Calculated properties

r2SCAN+rVV10 predicts that the etch step (*Ge)(*GeH)(*Si)Si(OH) + H2O(g) + H2O(g) → (*Ge)(*GeH)Si(OH)2 + *SiH + H2O(g) (H2O breaking the Si-Si back bond, with a second H2O as the proton's relay) on Si0.5Ge0.5(100)-(2×1), with one H on each dimer atom (at the Si that starts bonded to O at 1.66, Si at 2.36, Ge at 2.41 and Ge at 2.47 Å, whose 2.36 Å bond breaks, 1.22 nm² cell) (remark: one random arrangement of the alloy) has a zero-point correction to the activation barrier (from the adsorbed state) of -0.11 eV, a zero-point correction to the transition-state energy (relative to the separated reactants) of 0.08 eV, a zero-point correction to the co-adsorption energy of both molecules before reaction of 0.19 eV and a zero-point correction to the reaction energy (from the separated reactants to the separated products) of 0.02 eV.

r2SCAN+rVV10 predicts that the reaction BH3(g) → BH2* + H* (dissociative adsorption) at neighbouring atoms of two dimers in one row (bare Si and bare Si) on 2×1-reconstructed clean Si(001) (in-plane supercell area 2.36 nm²) (remark: the saddle covers only a later part of the step) has a zero-point correction to the activation barrier (from the adsorbed state) of -0.07 eV and a zero-point correction to the transition-state energy (relative to the separated reactants) of 0.03 eV.

r2SCAN+rVV10 predicts that the etch step (*O)SiF3 + HF(g) + HF(g) → *OH + HF(g) + SiF4(g) (HF breaking the last Si-O back bond, with a second HF as the proton's relay; once the site has reacted with 1 HF) on α-quartz SiO$_{2}$(0001) surface with 9.7 F atoms/nm² (A$_{cell}$ = 1.44 nm²) (remark: a lower adsorbed state, with the proton already passed, may exist; the saddle covers only a later part of the step) has a zero-point correction to the activation barrier (from the adsorbed state) of 0.01 eV.

r2SCAN+rVV10 gives the reaction N-W(NtBu)2(NMe2)* + NH3 → N-W(NtBu)2(NH2)* + HNMe2 (co-reactant's ligand exchange; following N-H* + W(NtBu)2(NMe2)2 → N-W(NtBu)2(NMe2)* + HNMe2; the grafted W is bonded to one NH of the surface) on β-Si$_{3}$N$_{4}$(0001), surface coverage 6.0 NH$_{2}$ nm⁻² and 6.0 NH nm⁻² (in-plane supercell area 1.50 nm²) a zero-point correction to the activation barrier (from the adsorbed state) of -0.14 eV, a zero-point correction to the transition-state energy (relative to the separated reactants) of -0.01 eV, a zero-point correction to the adsorption energy before reaction of 0.14 eV and a zero-point correction to the reaction energy (from the separated reactants to the separated products) of 0.04 eV.

r2SCAN+rVV10 predicts that the etch step (*Ge)(*GeH)2GeH + H2O(g) → (*Ge)(*GeH)GeH(OH) + *GeH2 (H2O breaking the Ge-Ge chain bond) on (110) surface of germanium with every outermost atom terminated by a single hydrogen atom (A$_{cell}$ = 1.36 nm²) has a zero-point correction to the activation barrier (from the adsorbed state) of -0.08 eV, a zero-point correction to the transition-state energy (relative to the separated reactants) of -0.05 eV, a zero-point correction to the adsorption energy before reaction of 0.04 eV and a zero-point correction to the reaction energy (from the separated reactants to the product) of 0.00 eV.